DFT results

According to DFT-r2SCAN, Yb2Te4O11 (space group C2/c) has a nearest neighbours (Te–O) of 1.84 Å and a nearest neighbours (Yb–O) of 2.21 Å.

According to r2SCAN+rVV10, HgAuAsS3 (space group Cc) has a nearest neighbours (As–S) of 2.26 Å, a nearest neighbours (Au–S) of 2.35 Å and a nearest neighbours (Hg–S) of 2.39 Å.

According to DFT-r2SCAN, YPtGa4 (space group Cmcm) has a nearest neighbours (Pt–Ga) of 2.46 Å, a nearest neighbours (Ga–Ga) of 2.68 Å and a nearest neighbours (Y–Ga) of 2.83 Å.

According to DFT-r2SCAN, La4GeN2 (space group Cmcm) has a nearest neighbours (La–N) of 2.38 Å and a nearest neighbours (La–Ge) of 2.98 Å.

At the r2SCAN+rVV10 level, SrYbI4 (space group P2/m) shows a nearest neighbours (Yb–I) of 3.12 Å and a nearest neighbours (Sr–I) of 3.25 Å.

According to r2SCAN+U, Ba4NiOs2O12 (space group R-3m) has a nearest neighbours (Os–O) of 1.84 Å, a nearest neighbours (Ni–O) of 2.10 Å and a nearest neighbours (Ba–O) of 2.81 Å.

According to r2SCAN+rVV10, K3CeU3Se8 (space group R-3m) has a nearest neighbours (U–Se) of 2.91 Å, a nearest neighbours (Ce–Se) of 2.97 Å and a nearest neighbours (K–Se) of 3.30 Å.

According to DFT-r2SCAN, Ca5Ga2 (space group Ibam) has a nearest neighbours (Ca–Ga) of 3.06 Å.

According to r2SCAN+rVV10, Rb2UPu2Se6 (space group C2/m) has a nearest neighbours (U–Se) of 2.84 Å, a nearest neighbours (Pu–Se) of 2.91 Å and a nearest neighbours (Rb–Se) of 3.45 Å.

According to DFT-r2SCAN, Nb2InC (space group R-3m) has a nearest neighbours (Nb–C) of 2.18 Å and a nearest neighbours (Nb–In) of 3.06 Å.

At the DFT-r2SCAN level, Ti2CrAl (space group P4/mmm) shows a nearest neighbours (Ti–Cr) of 2.62 Å and a nearest neighbours (Ti–Al) of 2.78 Å.

At the r2SCAN+U level, Tl3CuZn2F9 (space group C2/m) shows a nearest neighbours (Cu–F) of 1.96 Å, a nearest neighbours (Zn–F) of 1.99 Å and a nearest neighbours (Tl–F) of 2.78 Å.